{"formula": "(0 1 0)-oriented GaAl2P3 surface", "sg": "Imm2", "case": "11.6 Å film", "xc": "LDA", "remark": "doubtful: it includes the strain energy of another functional's geometry", "specific surface energy [J/m^2]": 1.16}
{"formula": "(0 1 0)-oriented Sc4AlN5 surface", "sg": "Immm", "case": "4.4 Å film", "xc": "PBE", "remark": "doubtful: it includes the strain energy of another functional's geometry", "specific surface energy [J/m^2]": 1.03}
{"formula": "(0 1 0)-oriented GaAl3N4 surface", "sg": "Cm", "case": "7.9 Å film", "xc": "PET-OMAD-S (machine-learned potential)", "specific surface energy [J/m^2]": 2.22}
{"formula": "(1 0 0)-oriented ZrTiO4 surface", "sg": "Pmn21", "case": "5.8 Å film", "xc": "r²SCAN", "specific surface energy [J/m^2]": 0.40}